First-principles data

crystal; symmetry; system; theory; surface energy per unit area [J m-2]
Au1 Cs4; No. 65; (131) slab; r2SCAN+rVV10; 0.17